GGA-PBE run on MoS2Se2V in P-6m2, hexagonal, at a pressure of 3 GPa finished: net magnetization = 0.14 μB per atom
CHGNet 0.3.0 (machine-learned potential) run on Si2Sn in P3m1, trigonal finished: elastic stiffness constant C44 = 10.44 GPa, Hill-averaged Poisson ratio = 0.376, Vickers hardness (empirical model) = 2.625 GPa, speed of sound (longitudinal, polycrystalline) = 4.782 km/s, polycrystalline transverse sound velocity = 2.129 km/s, ΘD (elastic) = 243.8 K
PET-MAD-S 1.6 (machine-learned potential) run on Ag4Cu5SbSn2 in Cm, monoclinic, (001) in-plane biaxial strain of -4.5% finished: total energy per atom referenced to zero strain = 14.08 meV per atom, average in-plane stress (tensile positive) = -3.169 GPa
GGA-PBEsol run on Al2SeS, sheet finished: lowest optical phonon frequency at Γ (imaginary shown as negative) = 70.00 cm^-1
GFN1-xTB (tight binding) run on AlAs3Ga2 in P3m1, trigonal finished: arithmetic mean of the Voigt and Reuss shear moduli = 28.22 GPa, isotropic Young's modulus in the Voigt–Reuss–Hill (VRH) scheme = 72.74 GPa, Hill-averaged Poisson ratio = 0.289, Vickers hardness (empirical model) = 4.261 GPa, speed of sound (longitudinal, polycrystalline) = 4.514 km/s, polycrystalline transverse sound velocity = 2.460 km/s
PET-OMat-S+D3(BJ) (machine-learned potential) run on AsBiSeTe2 in R3m, rhombohedral finished: volume = 28.6 Å^3/atom
DFT-LDA run on HfSeTe, freestanding sheet (remark: doubtful) finished: conduction band minimum below the vacuum level = 5.41 eV
r²SCAN run on GaAl2P2Sb in P3m1 (remark: without LO-TO splitting) finished: highest optical phonon frequency at Γ = 444 cm^-1